DFT results

DFT-PBE predicts that B2NP [R3m, rhombohedral] (remark: doubtful: the gap is so narrow that the bands may be inverted) has a mh* (harmonic average over directions) of 0.299 mₑ.
HSE06@PBE predicts that Ga2InN3 [P-3m1, trigonal] (under uniaxial strain of +1% in the [11-20] direction) has a computed smallest direct gap of 2.019 eV.